First-principles data

Task: estimate the r2SCAN result for Ru4Nb4C3N [I4mm, no. 107] (remark: doubtful: the cell and its end members may not have kept one structure).
Answer: alloy formation enthalpy from the P4/nmm parent compounds NbRuN and NbRuC -0.881 meV per atom